Simulation summary

Within rev-vdW-DF2, Ga₂TeSe (P3m1, No. 156) (P3m1 chemical order, 33% hetero-pairs) is found to have a total energy with respect to the P6̄m2 configuration with 33% unlike-atom pairs of 0.910 meV per atom.